DFT results

| compound | space group | case | theory | remark | p contribution to the site's PAW-sphere spin magnetisation [electrons] |
|---|---|---|---|---|---|
| o-HfO<sub>2</sub> | #29 | Ti<sub>Hf</sub>-F<sub>O</sub> complex, charge -1, spin 1, on the O site with 3 Hf at a mean 2.10 Å, about C1 symmetry, nucleus: O with 3 Hf at 2.10 to 2.16 Å and 1 Ti at 2.16 Å, 2.16 Å from the atom with the most spin | HSE06 hybrid DFT | the electron may be partly the host's own | 0.002 |
| HfZrO<sub>4</sub> | #7 | Mg<sub>Hf</sub>-C<sub>O</sub> complex, polar orthorhombic phase, Hf and Zr in alternate (001) planes, charge -1, spin 1/2, on the O site with 2 Hf and 1 Zr at a mean 2.11 Å, about C1 symmetry, nucleus: O with 2 Hf at 2.06 to 2.38 Å and 2 Zr at 2.14 to 2.18 Å, 2.51 Å from the atom with the most spin | HSE06 hybrid DFT | - | 0.025 |